Simulation summary

A neutral Ge monovacancy in ordered Sn$_{0.125}$Ge$_{0.125}$Si$_{0.75}$ [P$\bar{4}$2m] (cell size N$_{atoms}$ = 32) was studied in revPBE, where its calculated energy gap between occupied and unoccupied states equals 0.000 eV.

AlSc$_2$YN$_4$ [P2/m] was studied in LDA, where its calculated energy gap between occupied and unoccupied states equals 0.160 eV.

Substitutional Bi on the Ge site in ordered Si$_{0.5}$Ge$_{0.5}$ [R$\bar{3}$m] (1-in-14 replacement) was studied in GFN1-xTB (tight binding), where its calculated energy gap between occupied and unoccupied states equals 0.000 eV.

Within PBE, a neutral In self-interstitial in In$_5$P$_3$AsSb [Cm] (cell size N$_{atoms}$ = 30) is found to have a calculated energy gap between occupied and unoccupied states of 0.000 eV.

Within PBEsol, substitutional Cs on the Rb site in Zn$_4$RbAs$_3$ [P4/mmm] (1-in-4 replacement) is found to have a calculated energy gap between occupied and unoccupied states of 0.000 eV.

Within HSE06, a neutral Zn-on-P antisite in Mg2ZnPAs [P3m1] (30-atom cell) (remark: doubtful: the moment doesn't fit the electron count, so bands are partly filled on this k-mesh) is found to have a calculated energy gap between occupied and unoccupied states of 0.000 eV, a total spin moment per cell of 1.499 μB and a maximum site-projected spin moment of 0.113 μB.

Within PBE, substitutional Co on the Si site (next to 1 Ge and 3 Si) in ordered Ge$_{0.25}$Si$_{0.75}$ [Cmcm] (1-in-24 replacement) is found to have a calculated energy gap between occupied and unoccupied states of 0.000 eV.

Substitutional Bi on the Sn site in ordered Sn$_{0.5}$Ge$_{0.5}$O$_2$ [I$\bar{4}$m2] (1-in-5 replacement) was studied in HSE06, where its calculated energy gap between occupied and unoccupied states equals 0.273 eV and its maximum site-projected spin moment equals 0.223 μB.